Simulation summary

At the PW91 level, anti-CdI2-type Ag2O (at the lattice parameters of Ag2F) shows an electronic density of states near the Fermi level (within about 0.2 eV) of 0.845 states/eV per atom and a Fermi velocity averaged over the Fermi surface of 2.478 10⁵ m/s.

At the PBE level, CTa (P-6m2) (at the lattice parameters of TaN) shows an electronic density of states near the Fermi level (within about 0.2 eV) of 0.719 states/eV per atom and a Fermi velocity averaged over the Fermi surface of 4.150 10⁵ m/s.

At the r²SCAN level, Ca3TiCAs2 (P-6m2) (at 1 GPa) (remark: not the ground state) shows an electronic density of states near the Fermi level (within about 0.2 eV) of 0.500 states/eV per atom, a degree of spin polarisation around EF of 12.02 % and a maximum spin magnetic moment on a single atom of 0.619 Bohr magnetons.

At the BLYP level, Co5Pd (R32) (uniaxially strained by -1% along [1-100]) shows an electronic density of states near the Fermi level (within about 0.2 eV) of 0.882 states/eV per atom, a degree of spin polarisation around EF of -68.70 % and a maximum spin magnetic moment on a single atom of 1.667 Bohr magnetons.